Calculated properties

Within GGA-PBEsol, ZrNbAlC (zirconium niobium aluminum carbide) in P-3m1, No. 164 is found to have a volume per atom of 15.6 Å³/atom. HfZn₃AlGa₂ intermetallic in C2/m, No. 12 was studied in HSE, where its volume per atom equals 18.2 Å³/atom. SrAg₅In intermetallic in I-4m2, No. 119 was studied in GGA-PBEsol, where its volume per atom equals 20.2 Å³/atom. Pt₄Pd₄Bi intermetallic in I4/mmm, No. 139 was studied in GGA-PBEsol, where its volume per atom equals 15.7 Å³/atom.